First-principles data

Within HSE, ordered Mg0.5Zn0.5Te0.5S0.5 (P3m1) is found to have a calculated energy gap of 2.4 eV.
chalcopyrite BeSiAs2 was studied in HSE06 with spin-orbit coupling where it matters, averaged at 300 K, over all directions, where its HSE06 mean hole effective mass m_h* equals 0.38 m₀.